Calculated properties

SnInF3 [Cm] was studied in r²SCAN+rVV10, where its density equals 5.01 g/cm³, its energy above competing phases equals 97 meV/atom and its cohesive energy equals 3.93 eV/atom.
Bi3O2S3 [I4/mmm] was studied in r²SCAN+rVV10, where its density equals 7.63 g/cm³, its energy above competing phases equals 31 meV/atom and its cohesive energy equals 3.66 eV/atom.
Within PBEsol, Zr5Al3C [P63/mcm] is found to have a density of 5.58 g/cm³, an energy above competing phases of 41 meV/atom and a states at Fermi level of 0.61 per eV per atom.
Al3ScN4 [Cm] was studied in r²SCAN, where its density equals 3.33 g/cm³, its energy above competing phases equals 157 meV/atom and its cohesive energy equals 5.86 eV/atom.
CsPrSe2 [R-3m] was studied in r²SCAN+rVV10, where its density equals 5.14 g/cm³ and its energy above competing phases equals -121 meV/atom.
Within r²SCAN, orthorhombic NaTaO3 [Pnma] is found to have a density of 7.15 g/cm³, an energy above competing phases of -56 meV/atom and a cohesive energy of 6.41 eV/atom. As measured, NaTaO3 (Pnma) has a density of 7.127 g/cm³ (single crystal).
Within rev-vdW-DF2, TbH2Br [R-3m] is found to have a density of 6.36 g/cm³ and an energy above competing phases of -18 meV/atom.
Ti3GeC [Cmcm] was studied in r²SCAN, where its density equals 5.47 g/cm³, its cohesive energy equals 5.97 eV/atom and its states at Fermi level equals 0.605 per eV per atom.
Within r²SCAN, SnZnAsP [I212121] is found to have a density of 5.04 g/cm³, an energy above competing phases of 5 meV/atom and a cohesive energy of 3.00 eV/atom.
Within r²SCAN, Bi4La5Te [Immm] is found to have a density of 7.56 g/cm³, an energy above competing phases of 3 meV/atom, a cohesive energy of 4.54 eV/atom and a states at Fermi level of 0.30 per eV per atom.
Within r²SCAN, WC-type TaN is found to have a density of 15.03 g/cm³, an energy above competing phases of 22 meV/atom and a cohesive energy of 7.71 eV/atom. In the lab, TaN (hexagonal, P-62m) shows a cohesive energy of 7.8 eV per atom (atomization enthalpy at 298 K, thermochemical cycle). In the lab, TaN (phase not stated) shows a density of 13800 kg/m³.
Ca2BaLi [P4mm] was studied in r²SCAN, where its density equals 2.17 g/cm³, its energy above competing phases equals 27 meV/atom, its cohesive energy equals 1.93 eV/atom and its states at Fermi level equals 0.77 per eV per atom.
Ac4Pt3Te [Amm2] was studied in r²SCAN, where its density equals 11.08 g/cm³, its energy above competing phases equals 124 meV/atom, its cohesive energy equals 5.47 eV/atom and its states at Fermi level equals 0.53 per eV per atom.
Within rev-vdW-DF2, AlYSe3 [Cmc21] is found to have a density of 4.26 g/cm³ and an energy above competing phases of 39 meV/atom.
Hf4SrN6 [Cmcm] was studied in r²SCAN, where its density equals 10.24 g/cm³, its energy above competing phases equals -41 meV/atom and its cohesive energy equals 6.91 eV/atom.
Within r²SCAN+rVV10, Cd3Te2S [Imm2] is found to have a density of 5.56 g/cm³, an energy above competing phases of 20 meV/atom and a cohesive energy of 2.60 eV/atom.
Mn6Co5Ge [P3m1] was studied in r²SCAN, where its density equals 8.07 g/cm³, its energy above competing phases equals 49 meV/atom, its cohesive energy equals 4.09 eV/atom and its states at Fermi level equals 0.33 per eV per atom.
AlIrU [P-62m] was studied in r²SCAN, where its density equals 13.34 g/cm³, its energy above competing phases equals -77 meV/atom, its cohesive energy equals 6.20 eV/atom and its states at Fermi level equals 0.60 per eV per atom.
Ir4Al3Si [I4/mmm] was studied in r²SCAN, where its density equals 13.63 g/cm³, its energy above competing phases equals 94 meV/atom, its cohesive energy equals 6.35 eV/atom and its states at Fermi level equals 0.21 per eV per atom.
Within r²SCAN, AlTc2Zr3 [P-3m1] is found to have a density of 7.56 g/cm³, an energy above competing phases of 5 meV/atom, a cohesive energy of 6.02 eV/atom and a states at Fermi level of 0.42 per eV per atom.
orthorhombic CdCu2GeS4 was studied in r²SCAN+rVV10, where its density equals 4.68 g/cm³, its energy above competing phases equals -4 meV/atom and its cohesive energy equals 3.76 eV/atom. When it is measured, the density is 4.6067 g/cm³ (orthorhombic, X-ray density).
hexagonal Al4SiC4 was studied in r²SCAN, where its density equals 3.03 g/cm³, its energy above competing phases equals 51 meV/atom and its cohesive energy equals 5.69 eV/atom. Measurements on it find a density of 3.03 g/cm³ (hexagonal).
AuMgGd [P-62m] was studied in r²SCAN, where its density equals 9.07 g/cm³, its energy above competing phases equals -50 meV/atom, its cohesive energy equals 3.74 eV/atom and its states at Fermi level equals 0.71 per eV per atom.
Hf6C2N3 [P-31m] was studied in PBEsol, where its density equals 13.48 g/cm³, its energy above competing phases equals 88 meV/atom and its states at Fermi level equals 0.28 per eV per atom.